DFT results

| Formula | System | Method | Remark | Net Rh growth per cycle (300 °C) [atoms/nm²] | Net Rh growth per cycle (400 °C) [atoms/nm²] |
|---|---|---|---|---|---|
| thermal ALD of rhodium on Rh(211) with RhCp(CO)2 as the precursor and H2O as the co-reactant | doses: 10 Pa for 2 s then 100 Pa for 10 s, with 5 s purges | a mean-field microkinetic model on r2SCAN+rVV10//rev-vdW-DF2 (worse than guessing on published processes) | this model missed its lab check; every site acts as a step edge in the model; the precursor already loosens a ligand as it lands; the model has no sink for the precursor's carbon, so any that stays limits growth; the slab's lower magnetic state isn't used; self-limited growth | 3.8 | 4.0 |